Within rVV10, a neutral Ga vacancy (site 1 of 4) in Ga4Se3S (Pmn21) (32-atom cell, from the pure elements) is found to have a formation energy E_f of 2.33 eV.
Within GGA-PBEsol, V_{O} (q = 0) in hexagonal Zr5Ge3O (#193) (vs. pure elements, 36 atoms/cell) is found to have a formation energy E_f of 5.09 eV.
V_{Ni} (q = 0) in tetragonal Pt4Ni (#87) (30-atom supercell, Pt-rich conditions) was studied in GGA-PBEsol, where its formation energy E_f equals 0.89 eV.
Within GGA-PBEsol, V_{Si} (q = 0) (site 5 of 6) in monoclinic GeSi6C6Sn (#8) (vs. pure elements, 28 atoms/cell) is found to have a formation energy E_f of 0.78 eV.